Computed values

PBEsol predicts that RuNiSi in P4/nmm, No. 129 has a calculated energy band gap of 0.00 eV.
AM05 gives HgSnSTe in P2/m, No. 10 (remark: doubtful: it includes the strain energy of another functional's geometry) a formation energy of -0.31 eV atom⁻¹.
PBEsol+DMFT gives AgFe2GaTe4 in Fmm2, No. 42 (remark: not the ground state) a maximum long-time d-shell magnetic moment in the paramagnetic phase of 2.774 μB and a largest instantaneous d-shell magnetic moment of 2.906 μB.
PBEsol predicts that B4SbAsP2 in Pm, No. 6 (+4.5% [010]/[001] shear strain) has a calculated energy band gap of 0.20 eV.